Computed values

| Formula | Space group | Method | Result |
|---|---|---|---|
| Cr2Fe3O24P6Ti | P1 | r2SCAN+U | electron mass (at 3° from c) 3.7 m_e; electron mass (at 23° from the normal to the bc plane) 20 m_e; electron mass (at 5° from the normal to the ac plane) 45 m_e |
| MgNiPdO4 | Imma | r2SCAN+U | nearest neighbours (Mg–O) 1.94 Å; nearest neighbours (Pd–O) 2.00 Å; nearest neighbours (Ni–O) 2.04 Å |